When a slab model of the orthorhombic Pca21 ZrO$_{2}$ (011) surface (free-standing, 8 cation layers) (polar c axis, coverage of 3 NH$_{3}$ per 38 Å² on each face) is calculated with one-shot HSE06 on r²SCAN+rVV10 orbitals and geometries (remark: this method missed its lab check; it may have no barrier to the lower form; some molecules are loosely bound and turn easily; sensitive to the arrangement of H; only metastable; the k-mesh can miss a band edge), the bulk-referenced IP on the positive side of the polarization is 5.63 eV and the ionization energy from the bulk VBM at the negative polar surface is 6.46 eV.
We ran one-shot HSE06 on r²SCAN+rVV10 orbitals and geometries on a slab model of the orthorhombic Pca21 HfO$_{2}$ (110) surface (free-standing, 8 cation layers) (polar c axis, coverage of 3 HF per 36 Å² on each face) (remark: this method missed its lab check; sensitive to the arrangement of H; the k-mesh can miss a band edge) and found that its average bulk-referenced IP of the two surfaces is 8.65 eV.
We ran HSE06 on r²SCAN+rVV10 geometries on a slab model of the orthorhombic Pca21 Hf$_{0.5}$Zr$_{0.5}$O$_{2}$ (010) surface (free-standing, 6 cation layers) (P ∥ c, alt. Hf/Zr planes, O swapped for 2 F on both sides, 1× per side per 27 Å²) (remark: not checked against measurements; the k-mesh can miss a band edge) and found that its two-surface average ionization energy (IE) is 9.77 eV, its χ (mean of both faces) is 4.03 eV and its calculated band-gap energy (counting any surface states) is 5.8 eV.